Simulation summary

crystal & case & theory & remark & result \\
\hline
H_i in a-In-Sn-Zn-O (In:Sn:Zn = 3:1:2) & 145-atom sample no. 4 & HSE06 + transition-state theory with r2SCAN prefactors & a learned potential made the glass; the activation energy is too high, to judge by measurements & log10 D (cm²/s) at 100 °C, q = +1 -16.7; log10 D (cm²/s) at 200 °C, q = +1 -13.6; log10 D (cm²/s) at 300 °C, q = +1 -11.6; log10 D (cm²/s) at 400 °C, q = +1 -10.2 \\
V_O in amorphous In-Ga-Zn-O (In:Ga:Zn = 1:1:2 at. ratio) & mean over samples & r2SCAN + transition-state theory & a learned potential made the glass; not checked against measurements & log10 D (cm²/s) at 100 °C, EF at the CBM, with trapping in charge state 0 -18.0; log10 D (cm²/s) at 200 °C, EF at the CBM, with trapping in charge state 0 -14.5; log10 D (cm²/s) at 300 °C, EF at the CBM, with trapping in charge state 0 -12.3; log10 D (cm²/s) at 400 °C, EF at the CBM, with trapping in charge state 0 -10.8 \\
interstitial H in non-crystalline In2O3 & mean over samples & HSE06 + transition-state theory with r2SCAN prefactors & a learned potential made the glass; the activation energy is too high, to judge by measurements & log10 D (cm²/s) at 100 °C, q = +1 -18.2; log10 D (cm²/s) at 200 °C, q = +1 -14.7; log10 D (cm²/s) at 300 °C, q = +1 -12.4; log10 D (cm²/s) at 400 °C, q = +1 -10.8 \\
V_O defect in amorphous Ga-Zn oxide, Ga/Zn = 2/1 & mean over samples & HSE06 (relaxed in HSE06) + transition-state theory with r2SCAN prefactors & a learned potential made the glass; not checked against measurements & log10 D (cm²/s) at 100 °C, q = +2 -22.6; log10 D (cm²/s) at 200 °C, q = +2 -18.1; log10 D (cm²/s) at 300 °C, q = +2 -15.2; log10 D (cm²/s) at 400 °C, q = +2 -13.1 \\
V_O defect in amorphous In-Zn oxide, In/Zn = 5/1 & 174-atom sample no. 2 & HISS + transition-state theory with r2SCAN prefactors & a learned potential made the glass; not checked against measurements & log10 D (cm²/s) at 100 °C, EF at the CBM, with trapping in charge state 0 -14.3; log10 D (cm²/s) at 200 °C, EF at the CBM, with trapping in charge state 0 -11.8; log10 D (cm²/s) at 300 °C, EF at the CBM, with trapping in charge state 0 -10.1; log10 D (cm²/s) at 400 °C, EF at the CBM, with trapping in charge state 0 -9.0 \\
H_i in a-In-Ga-Zn-O (In:Ga:Zn = 1:4:1) & 174-atom sample no. 4 & DD-PBE0 + transition-state theory with r2SCAN prefactors & a learned potential made the glass; the activation energy is too high, to judge by measurements & log10 D (cm²/s) at 100 °C, q = +1 -23.1; log10 D (cm²/s) at 200 °C, q = +1 -18.6; log10 D (cm²/s) at 300 °C, q = +1 -15.7; log10 D (cm²/s) at 400 °C, q = +1 -13.6 \\
interstitial H in amorphous Ga-Zn oxide (Ga:Zn = 1:2) & 156-atom sample no. 1 & HISS + transition-state theory with r2SCAN prefactors & a learned potential made the glass; the activation energy is too high, to judge by measurements & log10 D (cm²/s) at 100 °C, q = +1 -18.8; log10 D (cm²/s) at 200 °C, q = +1 -15.3; log10 D (cm²/s) at 300 °C, q = +1 -12.9; log10 D (cm²/s) at 400 °C, q = +1 -11.3 \\
H interstitial in amorphous Ga-Zn-O (Ga:Zn = 5:1) & 174-atom sample no. 8 & HSE06 (relaxed in HSE06) + transition-state theory with r2SCAN prefactors & a learned potential made the glass; the activation energy is too high, to judge by measurements & log10 D (cm²/s) at 100 °C, EF at the CBM, with trapping in charge state -1 -18.7; log10 D (cm²/s) at 200 °C, EF at the CBM, with trapping in charge state -1 -14.9; log10 D (cm²/s) at 300 °C, EF at the CBM, with trapping in charge state -1 -12.4; log10 D (cm²/s) at 400 °C, EF at the CBM, with trapping in charge state -1 -10.7 \\
H_i in a-In-Ga-Zn-O (In:Ga:Zn = 1:3:6) & mean over samples & HSE06 (relaxed in HSE06) + transition-state theory with r2SCAN prefactors & a learned potential made the glass; the activation energy is too high, to judge by measurements & log10 D (cm²/s) at 100 °C, EF at the CBM, with trapping in charge state -1 -17.2; log10 D (cm²/s) at 200 °C, EF at the CBM, with trapping in charge state -1 -13.9; log10 D (cm²/s) at 300 °C, EF at the CBM, with trapping in charge state -1 -11.7; log10 D (cm²/s) at 400 °C, EF at the CBM, with trapping in charge state -1 -10.1 \\
H_i in a-In-Ga-Zn-O (In:Ga:Zn = 1:3:2) & 168-atom sample no. 6 & r2SCAN + transition-state theory & a learned potential made the glass; the activation energy is too high, to judge by measurements & log10 D (cm²/s) at 100 °C, EF at the CBM, with trapping in charge state -1 -16.2; log10 D (cm²/s) at 200 °C, EF at the CBM, with trapping in charge state -1 -12.9; log10 D (cm²/s) at 300 °C, EF at the CBM, with trapping in charge state -1 -10.7; log10 D (cm²/s) at 400 °C, EF at the CBM, with trapping in charge state -1 -9.2 \\
interstitial H in amorphous Ga2O3 & 180-atom sample no. 4 & HSE06 + transition-state theory with r2SCAN prefactors & a learned potential made the glass; the activation energy is too high, to judge by measurements & log10 D (cm²/s) at 100 °C, q = +1 -17.1; log10 D (cm²/s) at 200 °C, q = +1 -14.0; log10 D (cm²/s) at 300 °C, q = +1 -11.9; log10 D (cm²/s) at 400 °C, q = +1 -10.5 \\
an O vacancy in amorphous InGaZnO4 (cooled at 3 K/ps) & mean over samples & HSE06 + transition-state theory with r2SCAN prefactors & a learned potential made the glass; not checked against measurements & log10 D (cm²/s) at 100 °C, EF at the CBM, with trapping in charge state 0 -22.7; log10 D (cm²/s) at 200 °C, EF at the CBM, with trapping in charge state 0 -18.0; log10 D (cm²/s) at 300 °C, EF at the CBM, with trapping in charge state 0 -15.0; log10 D (cm²/s) at 400 °C, EF at the CBM, with trapping in charge state 0 -12.9 \\
interstitial H in amorphous In-Ga oxide (In:Ga = 1:5) & 180-atom sample no. 6 & HSE06 + transition-state theory with r2SCAN prefactors & a learned potential made the glass; the activation energy is too high, to judge by measurements & log10 D (cm²/s) at 100 °C, EF at the CBM, with trapping in charge state -1 -22.1; log10 D (cm²/s) at 200 °C, EF at the CBM, with trapping in charge state -1 -17.8; log10 D (cm²/s) at 300 °C, EF at the CBM, with trapping in charge state -1 -14.9; log10 D (cm²/s) at 400 °C, EF at the CBM, with trapping in charge state -1 -12.9 \\
H_i in a-In-Ga-Zn-O (In:Ga:Zn = 10:1:1) & mean over samples & HSE06 (relaxed in HSE06) + transition-state theory with r2SCAN prefactors & a learned potential made the glass; the activation energy is too high, to judge by measurements & log10 D (cm²/s) at 100 °C, EF at the CBM, with trapping in charge state -1 -20.2; log10 D (cm²/s) at 200 °C, EF at the CBM, with trapping in charge state -1 -16.2; log10 D (cm²/s) at 300 °C, EF at the CBM, with trapping in charge state -1 -13.5; log10 D (cm²/s) at 400 °C, EF at the CBM, with trapping in charge state -1 -11.6 \\
H interstitial in amorphous Ga-Zn-O (Ga:Zn = 1:5) & 150-atom sample no. 4 & HISS + transition-state theory with r2SCAN prefactors & a learned potential made the glass; the activation energy is too high, to judge by measurements & log10 D (cm²/s) at 100 °C, q = +1 -15.8; log10 D (cm²/s) at 200 °C, q = +1 -12.8; log10 D (cm²/s) at 300 °C, q = +1 -10.8; log10 D (cm²/s) at 400 °C, q = +1 -9.5 \\
V_O in amorphous In-Ga-Zn-O (In:Ga:Zn = 5:1:6 at. ratio) & 162-atom sample no. 5 & HSE06 + transition-state theory with r2SCAN prefactors & a learned potential made the glass; not checked against measurements & log10 D (cm²/s) at 100 °C, q = +2 -15.5; log10 D (cm²/s) at 200 °C, q = +2 -12.4; log10 D (cm²/s) at 300 °C, q = +2 -10.5; log10 D (cm²/s) at 400 °C, q = +2 -9.1 \\
interstitial H in amorphous In-Ga-Zn oxide (In:Ga:Zn = 2:3:1) & 174-atom sample no. 1 & HISS + transition-state theory with r2SCAN prefactors & a learned potential made the glass; the activation energy is too high, to judge by measurements & log10 D (cm²/s) at 100 °C, q = +1 -18.8; log10 D (cm²/s) at 200 °C, q = +1 -14.9; log10 D (cm²/s) at 300 °C, q = +1 -12.4; log10 D (cm²/s) at 400 °C, q = +1 -10.7 \\
H_i in a-In-Ga-Zn-O (In:Ga:Zn = 3:1:2) & 168-atom sample no. 6 & HISS + transition-state theory with r2SCAN prefactors & a learned potential made the glass; the activation energy is too high, to judge by measurements; the highest saddle's energy is only estimated; corrected for the glass's own relaxation & log10 D (cm²/s) at 100 °C, q = +1 -17.1; log10 D (cm²/s) at 200 °C, q = +1 -13.8; log10 D (cm²/s) at 300 °C, q = +1 -11.7; log10 D (cm²/s) at 400 °C, q = +1 -10.2 \\
interstitial H in amorphous In-Ga-Zn oxide (In:Ga:Zn = 4:1:1) & 174-atom sample no. 4 & DD-PBE0 + transition-state theory with r2SCAN prefactors & a learned potential made the glass; the activation energy is too high, to judge by measurements & log10 D (cm²/s) at 100 °C, q = +1 -19.7; log10 D (cm²/s) at 200 °C, q = +1 -15.7; log10 D (cm²/s) at 300 °C, q = +1 -13.1; log10 D (cm²/s) at 400 °C, q = +1 -11.3 \\
H interstitial in amorphous In-Zn-O (In:Zn = 2:1) & 168-atom sample no. 4 & HSE06 (relaxed in HSE06) + transition-state theory with r2SCAN prefactors & a learned potential made the glass; the activation energy is too high, to judge by measurements & log10 D (cm²/s) at 100 °C, q = +1 -19.6; log10 D (cm²/s) at 200 °C, q = +1 -15.8; log10 D (cm²/s) at 300 °C, q = +1 -13.2; log10 D (cm²/s) at 400 °C, q = +1 -11.5 \\
H_i in a-In-Ga-Zn-O (In:Ga:Zn = 2:1:3) & 162-atom sample no. 4 & HISS + transition-state theory with r2SCAN prefactors & a learned potential made the glass; the activation energy is too high, to judge by measurements; the highest saddle's energy is only estimated & log10 D (cm²/s) at 100 °C, q = +1 -19.4; log10 D (cm²/s) at 200 °C, q = +1 -15.4; log10 D (cm²/s) at 300 °C, q = +1 -12.8; log10 D (cm²/s) at 400 °C, q = +1 -11.1 \\
an O vacancy in amorphous In-Ga oxide (In:Ga = 3:1) & 180-atom sample no. 1 & r2SCAN + transition-state theory & a learned potential made the glass; not checked against measurements & log10 D (cm²/s) at 100 °C, q = +2 -19.5; log10 D (cm²/s) at 200 °C, q = +2 -15.5; log10 D (cm²/s) at 300 °C, q = +2 -13.0; log10 D (cm²/s) at 400 °C, q = +2 -11.2 \\
V_O defect in amorphous In-Ga oxide, In/Ga = 1/1 & 180-atom sample no. 6 & HSE06 + transition-state theory with r2SCAN prefactors & a learned potential made the glass; not checked against measurements & log10 D (cm²/s) at 100 °C, EF at the CBM, with trapping in charge state 0 -19.5; log10 D (cm²/s) at 200 °C, EF at the CBM, with trapping in charge state 0 -15.4; log10 D (cm²/s) at 300 °C, EF at the CBM, with trapping in charge state 0 -12.7; log10 D (cm²/s) at 400 °C, EF at the CBM, with trapping in charge state 0 -10.9 \\
V_O defect in amorphous In-Zn oxide, In/Zn = 1/3 & 153-atom sample no. 4 & HISS + transition-state theory with r2SCAN prefactors & a learned potential made the glass; not checked against measurements & log10 D (cm²/s) at 100 °C, EF at the CBM, with trapping in charge state 0 -18.8; log10 D (cm²/s) at 200 °C, EF at the CBM, with trapping in charge state 0 -15.1; log10 D (cm²/s) at 300 °C, EF at the CBM, with trapping in charge state 0 -12.8; log10 D (cm²/s) at 400 °C, EF at the CBM, with trapping in charge state 0 -11.3 \\
interstitial H in amorphous In-Ga-Zn oxide (In:Ga:Zn = 2:2:1) & 168-atom sample no. 6 & DD-PBE0 + transition-state theory with r2SCAN prefactors & a learned potential made the glass; the activation energy is too high, to judge by measurements; corrected for the glass's own relaxation & log10 D (cm²/s) at 100 °C, q = +1 -18.4; log10 D (cm²/s) at 200 °C, q = +1 -14.8; log10 D (cm²/s) at 300 °C, q = +1 -12.5; log10 D (cm²/s) at 400 °C, q = +1 -10.8 \\
H interstitial in amorphous Ga-Zn-O (Ga:Zn = 1:1) & 162-atom sample no. 4 & DD-PBE0 + transition-state theory with r2SCAN prefactors & a learned potential made the glass; the activation energy is too high, to judge by measurements & log10 D (cm²/s) at 100 °C, EF at the CBM, with trapping in charge state -1 -27.4; log10 D (cm²/s) at 200 °C, EF at the CBM, with trapping in charge state -1 -21.8; log10 D (cm²/s) at 300 °C, EF at the CBM, with trapping in charge state -1 -18.2; log10 D (cm²/s) at 400 °C, EF at the CBM, with trapping in charge state -1 -15.7 \\
V_O defect in amorphous In-Ga oxide, In/Ga = 2/1 & 180-atom sample no. 6 & r2SCAN + transition-state theory & a learned potential made the glass; not checked against measurements; corrected for the glass's own relaxation & log10 D (cm²/s) at 100 °C, q = +2 -24.2; log10 D (cm²/s) at 200 °C, q = +2 -19.3; log10 D (cm²/s) at 300 °C, q = +2 -16.1; log10 D (cm²/s) at 400 °C, q = +2 -13.8 \\
H_i in a-In-Ga-Zn-O (In:Ga:Zn = 2:1:1) & 171-atom sample no. 8 & HSE06 + transition-state theory with r2SCAN prefactors & a learned potential made the glass; the activation energy is too high, to judge by measurements & log10 D (cm²/s) at 100 °C, q = +1 -23.1; log10 D (cm²/s) at 200 °C, q = +1 -18.4; log10 D (cm²/s) at 300 °C, q = +1 -15.4; log10 D (cm²/s) at 400 °C, q = +1 -13.3 \\
H interstitial in amorphous In-Zn-O (In:Zn = 1:1) & mean over samples & r2SCAN + transition-state theory & a learned potential made the glass; the activation energy is too high, to judge by measurements & log10 D (cm²/s) at 100 °C, EF at the CBM, with trapping in charge state -1 -17.3; log10 D (cm²/s) at 200 °C, EF at the CBM, with trapping in charge state -1 -14.0; log10 D (cm²/s) at 300 °C, EF at the CBM, with trapping in charge state -1 -11.9; log10 D (cm²/s) at 400 °C, EF at the CBM, with trapping in charge state -1 -10.4 \\
H_i in a-In-Ga-Zn-O (In:Ga:Zn = 1:1:4) & mean over samples & HISS + transition-state theory with r2SCAN prefactors & a learned potential made the glass; the activation energy is too high, to judge by measurements & log10 D (cm²/s) at 100 °C, q = +1 -19.0; log10 D (cm²/s) at 200 °C, q = +1 -15.2; log10 D (cm²/s) at 300 °C, q = +1 -12.6; log10 D (cm²/s) at 400 °C, q = +1 -10.9 \\
V_O defect in amorphous In-Zn oxide, In/Zn = 1/5 & mean over samples & DD-PBE0 + transition-state theory with r2SCAN prefactors & a learned potential made the glass; not checked against measurements & log10 D (cm²/s) at 100 °C, EF at the CBM, with trapping in charge state 0 -20.3; log10 D (cm²/s) at 200 °C, EF at the CBM, with trapping in charge state 0 -16.2; log10 D (cm²/s) at 300 °C, EF at the CBM, with trapping in charge state 0 -13.5; log10 D (cm²/s) at 400 °C, EF at the CBM, with trapping in charge state 0 -11.6 \\
V_O in amorphous In-Ga-Zn-O (In:Ga:Zn = 1:2:1 at. ratio) & 171-atom sample no. 5 & HSE06 + transition-state theory with r2SCAN prefactors & a learned potential made the glass; not checked against measurements; corrected for the glass's own relaxation & log10 D (cm²/s) at 100 °C, q = +2 -22.4; log10 D (cm²/s) at 200 °C, q = +2 -17.9; log10 D (cm²/s) at 300 °C, q = +2 -15.0; log10 D (cm²/s) at 400 °C, q = +2 -12.9 \\